Task: estimate the r²SCAN result for Ca2Rh3PtSn4 (P-4m2).
Answer: mean Bader charge on calcium atoms 1.45 e, mean Bader charge on rhodium atoms -1.02 e, mean Bader charge on platinum atoms -1.08 e and mean Bader charge on tin atoms 0.31 e

Q: What does r²SCAN+U give for NiCd2Rb3F9 (P-3m1, no. 164)?
A: The mean Bader charge on rubidium atoms is 0.91 e, the mean Bader charge on cadmium atoms is 1.49 e, the mean Bader charge on nickel atoms is 1.50 e and the mean Bader charge on fluorine atoms is -0.80 e.

Q: What does r²SCAN give for Sc5MgPt6 (Immm)?
A: The mean Bader charge on scandium atoms is 1.69 e, the mean Bader charge on magnesium atoms is 1.61 e and the mean Bader charge on platinum atoms is -1.67 e.

Task: estimate the r²SCAN result for ThPtRa2O6 (Fm-3m, no. 225).
Answer: mean Bader charge on radium atoms 1.61 e, mean Bader charge on platinum atoms 1.60 e, mean Bader charge on thorium atoms 2.63 e and mean Bader charge on oxygen atoms -1.24 e

Task: estimate the r²SCAN result for Cr2TbSi2 (I4/mmm, no. 139).
Answer: mean Bader charge on terbium atoms 1.55 e, mean Bader charge on chromium atoms 0.44 e and mean Bader charge on silicon atoms -1.22 e

Q: What does r²SCAN give for Ir2MnZr3 (P4/mmm, no. 123)?
A: The mean Bader charge on zirconium atoms is 1.47 e, the mean Bader charge on manganese atoms is -0.78 e and the mean Bader charge on iridium atoms is -1.81 e.

Task: estimate the r²SCAN result for CaAlO4B (Ccc2, no. 37).
Answer: mean Bader charge on calcium atoms 1.65 e, mean Bader charge on aluminum atoms 2.57 e, mean Bader charge on boron atoms 2.42 e and mean Bader charge on oxygen atoms -1.66 e

Task: estimate the r²SCAN result for Hf (P63/mmc).
Answer: mean Bader charge on hafnium atoms 0.00 e